bare NiSi(010), in the setting Pnma, whose b is the shortest axis versus methylated amorphous SiO2 (a model of SiOCH), with 2.8 Si-CH3 and 1.4 OH per nm², initial uptake of tricarbonyl(2,3-dimethylbutadiene)ruthenium with no inhibitor, under 10 Pa of precursor / transition-state theory on r²SCAN+rVV10 (no better than guessing on published processes) (remark: this method missed its lab check on sticking probabilities; first steps on ideal surfaces, not a film's selectivity; one patch of a glass that a learned potential made; the slab has a lower form; the slab may have a lower form; this approach missed its lab check on selectivity; uptake on SiOCH may be too low) / decades of uptake selectivity, NiSi(010) over SiOCH, at 150 °C 13.3